At the r²SCAN level, trigonal NaZr<sub>2</sub>Cl<sub>6</sub> (P-31m, No. 162) (lattice parameters set to NaTi<sub>2</sub>Cl<sub>6</sub> values) shows an average nearest-neighbor distance ⟨d<sub>NN</sub>⟩ of 2.581 Å and a mean bond length between the Zr site and its 6 nearest neighbours of 2.571 Å.

According to GGA-PBEsol, monoclinic WTaMoCo<sub>5</sub> (Cm, No. 8) (lattice parameters set to WTaMoRu<sub>5</sub> values) has an average nearest-neighbor distance ⟨d<sub>NN</sub>⟩ of 2.585 Å and a mean bond length between the Co site and its 12 nearest neighbours of 2.725 Å.

According to r²SCAN, hexagonal NbPtAl (P-62m, No. 189) (lattice parameters set to NbPtIn values) has an average nearest-neighbor distance ⟨d<sub>NN</sub>⟩ of 2.763 Å and a mean bond length between the Al site and its 12 nearest neighbours of 2.959 Å.

According to HSE06+D3, trigonal Sb<sub>4</sub>TeSe<sub>3</sub>Cl<sub>4</sub> (P3m1, No. 156) (-2.4% equibiaxial strain in (0001), other strain components zero) has an average nearest-neighbor distance ⟨d<sub>NN</sub>⟩ of 2.689 Å, a shortest bond length from Cl to its first coordination sphere of 2.624 Å and a distance from chlorine to the furthest atom in its first coordination sphere of 3.031 Å.

According to r²SCAN, orthorhombic Ba<sub>2</sub>CdBi<sub>2</sub> (Cmc2<sub>1</sub>, No. 36) (lattice parameters set to Ba<sub>2</sub>MgBi<sub>2</sub> values) has an average nearest-neighbor distance ⟨d<sub>NN</sub>⟩ of 3.226 Å and a mean bond length between the Cd site and its 4 nearest neighbours of 3.077 Å.

According to r²SCAN, tetragonal Nb<sub>5</sub>Ta<sub>4</sub>Co (P4/mmm, No. 123) (lattice parameters set to Nb<sub>5</sub>Mo<sub>4</sub>Co values) has an average nearest-neighbor distance ⟨d<sub>NN</sub>⟩ of 2.743 Å and a Ta-site bond distance averaged over the first neighbor shell of 2.896 Å.

At the r²SCAN+rVV10 level, hexagonal MgSnSeTe (P6<sub>3</sub>mc, No. 186) (lattice parameters set to CdSnSeTe values) shows an average nearest-neighbor distance ⟨d<sub>NN</sub>⟩ of 2.761 Å and a mean bond length between the Mg site and its 3 nearest neighbours of 2.546 Å.

At the r²SCAN level, pyrochlore Bi<sub>2</sub>Ir<sub>2</sub>O<sub>7</sub> (uniaxially strained by +1.6% along [111], zero transverse strain) shows an average nearest-neighbor distance ⟨d<sub>NN</sub>⟩ of 2.086 Å, a shortest bond length from Ir to its first coordination sphere of 2.019 Å and a distance from iridium to the furthest atom in its first coordination sphere of 2.038 Å.

At the r²SCAN level, Nb3GaC2 (P63/mmc) (on the lattice of W3GaC2) shows an average nearest-neighbor distance ⟨d<sub>NN</sub>⟩ of 2.249 Å and a Nb-site bond distance averaged over the first neighbor shell of 2.169 Å.

At the r²SCAN level, ε-W<sub>2</sub>C (+2% equibiaxial strain in (11-20), other strain components zero) shows an average nearest-neighbor distance ⟨d<sub>NN</sub>⟩ of 2.126 Å, a shortest bond length from C to its first coordination sphere of 2.114 Å and a distance from carbon to the furthest atom in its first coordination sphere of 2.154 Å.

At the r²SCAN level, HfCoGa2 (Cmcm) (+2% biaxial strain in the (100) plane, other dimensions held) shows an average nearest-neighbor distance ⟨d<sub>NN</sub>⟩ of 2.505 Å, a shortest bond length from Co to its first coordination sphere of 2.438 Å and a distance from cobalt to the furthest atom in its first coordination sphere of 2.887 Å.

At the r²SCAN level, orthorhombic Sb<sub>5</sub>B<sub>2</sub>P<sub>5</sub>As<sub>2</sub> (Imm2, No. 44) (lattice parameters set to In<sub>5</sub>B<sub>2</sub>P<sub>5</sub>As<sub>2</sub> values) shows an average nearest-neighbor distance ⟨d<sub>NN</sub>⟩ of 2.370 Å and a mean bond length between the Sb site and its 4 nearest neighbours of 2.615 Å.